{"formula": "RhCo3Pt", "sg": "R3m, no. 160", "case": "(11-20) facet, 5.2 Å film", "xc": "DFT-PBEsol", "total magnetic moment per atom [μB/atom]": 1.33}
{"formula": "CoCu3Ni", "sg": "Cm, no. 8", "xc": "r2SCAN+rVV10", "total magnetic moment per atom [μB/atom]": 0.46}
{"formula": "KHoS2", "sg": "R-3m", "case": "(11-20) surface, 8.0 Å film", "xc": "DFT-PBEsol", "remark": "not the ground state", "total magnetic moment per atom [μB/atom]": 1.00}
{"formula": "Fe3B4", "sg": "Immm, no. 71", "case": "(010) facet, 5.9 Å film", "xc": "DFT-PBEsol", "total magnetic moment per atom [μB/atom]": 0.57}
{"formula": "CoPt3Ni3", "sg": "Imm2, no. 44", "xc": "DFT (r2SCAN)", "total magnetic moment per atom [μB/atom]": 0.79}
{"formula": "CeRuAsO", "sg": "P4/nmm, no. 129", "case": "(100) facet, 4.1 Å film", "xc": "DFT (r2SCAN)", "total magnetic moment per atom [μB/atom]": 0.26}
{"formula": "Ba2Ag2CoO2Se2", "sg": "I4/mmm, no. 139", "case": "(100) facet, 6.0 Å film", "xc": "hybrid DFT (HSE06)", "total magnetic moment per atom [μB/atom]": 0.33}
{"formula": "MgFeF4", "sg": "C2/c", "xc": "r2SCAN+rVV10", "total magnetic moment per atom [μB/atom]": 0.67}
{"formula": "Rh4CoNi5", "sg": "C2/m, no. 12", "case": "(100) facet, 12.8 Å film", "xc": "hybrid DFT (HSE06)", "remark": "doubtful: the run may have ended in a false, metastable or unconverged electronic or spin state", "total magnetic moment per atom [μB/atom]": 1.19}
{"formula": "MnAu5Al", "sg": "P4/mmm, no. 123", "xc": "DFT-PBEsol", "total magnetic moment per atom [μB/atom]": 0.65}
{"formula": "Ca2MnBr6", "sg": "C2/m, no. 12", "case": "freestanding sheet, 2 layers", "xc": "optPBE-vdW", "total magnetic moment per atom [μB/atom]": 0.56}
{"formula": "Cs4Cu3NiAs4", "sg": "P1", "xc": "DFT (r2SCAN)", "total magnetic moment per atom [μB/atom]": 0.13}
{"formula": "K2MoOF5", "sg": "I4mm, no. 107", "xc": "DFT (r2SCAN)", "total magnetic moment per atom [μB/atom]": 0.11}
{"formula": "Co4Cu3", "sg": "R-3m, no. 166", "case": "(11-20) facet, 3.7 Å film", "xc": "DFT-PBEsol", "total magnetic moment per atom [μB/atom]": 1.03}
{"formula": "CoNi2Zn", "sg": "R-3m", "case": "(11-20) surface, 5.0 Å film", "xc": "hybrid DFT (HSE06)", "remark": "doubtful: the run may have ended in a false, metastable or unconverged electronic or spin state", "total magnetic moment per atom [μB/atom]": 0.89}
{"formula": "V2Pd", "sg": "P4/nmm, no. 129", "case": "(100) facet, 5.9 Å film", "xc": "DFT (r2SCAN)", "remark": "doubtful", "total magnetic moment per atom [μB/atom]": 0.67}
{"formula": "double perovskite Sr2CoOsO6", "sg": "I4/m, no. 87", "case": "(100) facet, 11.0 Å film", "xc": "DFT-PBEsol", "remark": "doubtful", "total magnetic moment per atom [μB/atom]": 0.27}
{"formula": "GdOs2Si2", "sg": "I4/mmm", "case": "(100) surface, 8.3 Å film", "xc": "DFT-PBEsol", "total magnetic moment per atom [μB/atom]": 1.42}
{"formula": "VNiPtSi3", "sg": "I212121, no. 24", "xc": "DFT (r2SCAN)", "total magnetic moment per atom [μB/atom]": 0.16}
{"formula": "CoPt2Cu2", "sg": "R3m, no. 160", "case": "(11-20) facet, 5.3 Å film", "xc": "DFT-PBEsol", "total magnetic moment per atom [μB/atom]": 0.44}
{"formula": "Mg2HfFeRh4", "sg": "P4/mmm", "xc": "SOGGA", "total magnetic moment per atom [μB/atom]": 0.54}
{"formula": "MgNiN", "sg": "P4/mmm, no. 123", "case": "(110) facet, 8.8 Å film", "xc": "hybrid DFT (HSE06)", "total magnetic moment per atom [μB/atom]": 0.33}
{"formula": "Mn3Fe2Co", "case": "(010) film, about 8 Å thick (on the ordered crystal's own axes), with Ni for the outermost Mn", "xc": "DFT-PBEsol", "remark": "doubtful: the cells may be in different spin or electronic states, so their differences needn't come from the stated change", "total magnetic moment per atom [μB/atom]": 1.63}
{"formula": "GdPd2Si", "sg": "Pnma, no. 62", "case": "(100) facet, 11.0 Å film", "xc": "DFT (r2SCAN)", "total magnetic moment per atom [μB/atom]": 1.85}
{"formula": "Co5Ni3", "sg": "Cmmm, no. 65", "xc": "N12", "total magnetic moment per atom [μB/atom]": 1.21}
{"formula": "Mn3Sn", "sg": "P63/mmc, no. 194", "case": "(10-10) facet, 4.6 Å film", "xc": "hybrid DFT (HSE06)", "total magnetic moment per atom [μB/atom]": 2.87}
{"formula": "Fe2CoPt3", "sg": "Cmmm", "case": "(010) surface, 5.7 Å film", "xc": "DFT-PBEsol", "total magnetic moment per atom [μB/atom]": 1.58}
{"formula": "TiAu2", "sg": "I4/mmm, no. 139", "xc": "vdW-DF2", "total magnetic moment per atom [μB/atom]": 0.16}
{"formula": "η-Mn3N2", "case": "(101) facet, 10.9 Å film", "xc": "DFT (r2SCAN)", "remark": "not the ground state", "total magnetic moment per atom [μB/atom]": 2.11}
{"formula": "CuC4N2H4Cl2", "sg": "C2/m, no. 12", "xc": "PBEsol+SOC", "total magnetic moment per atom [μB/atom]": 0.08}
{"formula": "MnFe4Ni", "sg": "Amm2, no. 38", "case": "(010) facet, 7.1 Å film", "xc": "DFT-PBEsol", "total magnetic moment per atom [μB/atom]": 2.15}
{"formula": "CrClBr2", "sg": "C2/m, no. 12", "case": "freestanding sheet, 2 layers", "xc": "r2SCAN+rVV10", "total magnetic moment per atom [μB/atom]": 0.75}